DFT results

crystal, case, method, largest bromine–niobium–oxygen bond angle [°]
gaseous NbOBr3⁺, "doublet, cation of: tribromooxoniobium", ωB97X-D3(BJ), 112